Calculated properties

compound, space group, system, method, remark, maximum zone-center phonon frequency (no LO-TO splitting) [cm⁻¹]
ZrCu2, P21/m, on the lattice of ZrGe2, PBEsol, without LO-TO splitting, 221
BiHgRbF6, "P312, #149", -, PBEsol, without LO-TO splitting, 407
PdMoZr2, "P4/mmm, #123", -, PBEsol, without LO-TO splitting, 235
Sn4TiS4Se6, P3m1, at 1 GPa, rVV10, without LO-TO splitting, 311